EuPd2Cu3 (space group P6/mmm) by r2SCAN → resistivity times mean free path along worst axis 14.6 ×10⁻¹⁶ Ω m², spin polarisation of current -33 %
La₂AgAu₃Al₄ (space group P-4m2) by r2SCAN → nearest neighbours (Au–Al) 2.54 Å, nearest neighbours (Ag–Al) 2.62 Å, nearest neighbours (La–Al) 3.39 Å